Calculated properties

beta-GaO2H, at 300 K; DFT (r2SCAN); κ_lat 12 W/m-K; phonon thermal conductivity of the isotopically pure crystal 13 W/m-K; κL at 100 nm grain size 8.4 W/m-K; phonon thermal diffusivity 4.1 mm²/s; volumetric heat capacity at constant volume 3.06 MJ/(m³ K); heat-capacity-weighted phonon–phonon linewidth in per cent of frequency 1.7
MnVO4 (Imma); r²SCAN+U; rms displacement of Mn along the a axis at 298 K 0.055 Å; rms displacement of Mn along the b axis at 298 K 0.057 Å; rms thermal displacement of Mn atoms parallel to c at 298 K 0.091 Å; rms displacement of V along the a axis at 298 K 0.064 Å; rms displacement of V along the b axis at 298 K 0.059 Å; rms thermal displacement of V atoms parallel to c at 298 K 0.066 Å
CuY2B4O10 (P21/c, #14); DFT (r2SCAN); vib. free energy (50 K) 102 meV atom⁻¹; vib. free energy (100 K) 102 meV atom⁻¹; vib. free energy (200 K) 97 meV atom⁻¹; vib. free energy (298 K) 87 meV atom⁻¹; vib. free energy (600 K) 28 meV atom⁻¹; vib. free energy (1000 K) -100 meV atom⁻¹
PdHfSi (Pnma, #62); HSE06 + SOC; Seebeck coefficient Sc of the undoped material at 300 K 14 μV K⁻¹; Seebeck coefficient Sc of the undoped material at 600 K 1 μV K⁻¹; Seebeck coefficient Sc of the undoped material at 900 K -14 μV K⁻¹
InVP2O8 (C2/m, #12), at 600 K; r²SCAN+U; median phonon mean free path for heat conduction 17 nm; thermal-conductivity-weighted median phonon group velocity 3.5 km s⁻¹; median lifetime of the phonons responsible for heat conduction 4.8 ps
RuBa2H6 (Fm-3m, #225), hole transport; HSE06 + SOC (remark: The holes are so heavy that they may hop rather than move in bands, which the calculation assumes); thermoelectric power at 300 K and a carrier density of 1e+18 cm⁻³ 732 μV K⁻¹; thermoelectric power at 300 K and a carrier density of 1e+19 cm⁻³ 534 μV K⁻¹; thermoelectric power at 300 K and a carrier density of 1e+20 cm⁻³ 338 μV K⁻¹; thermoelectric power at 300 K and a carrier density of 1e+21 cm⁻³ 159 μV K⁻¹
SnRuFeHf (F-43m, #216), at 600 K; DFT (r2SCAN); third- to second-order force ratio F3/F2 in percent at classical thermal displacements 17; four-phonon share of heat-carrying phonon scattering in per cent 10; coherences' conductivity κC as a percentage of total lattice thermal conductivity 1
Al2MgSe2S2 (R-3m, #166), at 300 K; r²SCAN+rVV10; third- to second-order force ratio F3/F2 in percent at classical thermal displacements 17; four-phonon share of heat-carrying phonon scattering in per cent 7; coherences' conductivity κC as a percentage of total lattice thermal conductivity 1
HgGeS (Pmmn, #59); r²SCAN + SOC (remark: The undoped crystal's own electrons and holes change the coefficient by 10 μV/K or more up to 10²⁰ per cm³ at 300 K, up to 10²⁰ at 600 K and up to 10²⁰ at 900 K, and the second set's often at heavier doping and lower temperature too. Those values, of which some even have their sign reversed, hang on the overlap, and on giving electrons and holes the same relaxation time. r2SCAN can close a real gap. HSE06 gives these bands no gap); intrinsic a-axis conductivity normalised by the relaxation time τ at 300 K 38 ×10¹⁸ per Ω m s; intrinsic a-axis conductivity normalised by the relaxation time τ at 600 K 41 ×10¹⁸ per Ω m s; intrinsic a-axis conductivity normalised by the relaxation time τ at 900 K 47 ×10¹⁸ per Ω m s; conductivity-to-relaxation-time ratio (undoped, b direction, 300 K) 27 ×10¹⁸ per Ω m s; conductivity-to-relaxation-time ratio (undoped, b direction, 600 K) 30 ×10¹⁸ per Ω m s; conductivity-to-relaxation-time ratio (undoped, b direction, 900 K) 35 ×10¹⁸ per Ω m s
InTaF6 (Fm-3m); hybrid DFT (HSE06); high-frequency dielectric constant 1.97; refractive index 1.40; Δn 0.000; reflectivity below the band gap 0.028; electronic polarizability 12.0 Å³ per formula unit
Sr5As2P6 (C2/m, #12), CB electrons; r²SCAN + SOC; maximum S²σ/τ at 300 K 17 ×10¹⁰ W/(m K² s); maximum S²σ/τ at 600 K 34 ×10¹⁰ W/(m K² s); maximum S²σ/τ at 900 K 43 ×10¹⁰ W/(m K² s)
Ba7Cl2F12 (P-6, #174), hole transport; HSE06 + SOC (remark: The holes are so heavy that they may hop rather than move in bands, which the calculation assumes); maximum S²σ/τ at 300 K 3.8 ×10¹⁰ W/(m K² s); maximum S²σ/τ at 600 K 3.7 ×10¹⁰ W/(m K² s); maximum S²σ/τ at 900 K 3.9 ×10¹⁰ W/(m K² s)